Si dangling bond (backed by three C) with added O near the interface of nitrided SiO2 on the polar faces of 4H-SiC, 0.7 Å into the 4H-SiC from interface 1, the Si face, (0001), of 4H-SiC against nitrided SiO2
functional: HSE06
remark: one site in one model; one charge is only metastable; a lower structure may be missing; the passivant also bonds to other atoms; a nearby site is lower; a lower state of another sort isn't counted; this method missed its lab check
transition level above valence band of 4H-SiC (+1/0): -0.07 eV
transition level above valence band of 4H-SiC (+1/-1): -0.19 eV

extra hydrogen atom in an interstitial position near the Al2O3/SiC(0001) boundary (4H polytype), 5.1 Å into the 4H-SiC from interface 2, the C face, (000-1), of 4H-SiC against Al2O3, bonded to 1 C + 1 Si at charge +1, bonded to 3 Si at charge -1
functional: HSE06
remark: one site in one model; this method missed its lab check
transition level above valence band of 4H-SiC (+1/-1): 1.77 eV
transition level below conduction band of 4H-SiC (+1/-1): 1.36 eV
transition level above valence band of amorphous Al2O3 (+1/-1): 4.33 eV
transition level below conduction band of amorphous Al2O3 (+1/-1): 1.11 eV